compound; case; theory; remark; result
SiO2(101)-supported Au_2 (α-cristobalite phase, 2.4 –OSiMe3 and 2.4 –OH per nm² of surface); energetically preferred 3D or upright adsorption geometry; r²SCAN+rVV10; "may include a change of the surface itself; an atom lies within the surface"; "minimum intra-cluster Au-Au bond length 2.48 Å; min. distance to a surface oxygen atom 2.21 Å; cluster net charge from Bader analysis -0.02 e; sum of the Hirshfeld spin moments of the cluster atoms 0.0 μ_B; adhesion energy relative to the free cluster frozen in its supported geometry (positive = bound) 1.38 eV"
Au_2 cluster on clean Si-Co-Si-trilayer-terminated CoSi2(111); most stable of the structures adsorbed flat; r²SCAN+rVV10; -; "minimum intra-cluster Au-Au bond length 2.85 Å; min. distance to a surface silicon atom 2.45 Å; cluster net charge from Bader analysis -0.81 e; sum of the Hirshfeld spin moments of the cluster atoms 0.0 μ_B; adhesion energy relative to the free cluster frozen in its supported geometry (positive = bound) 5.69 eV"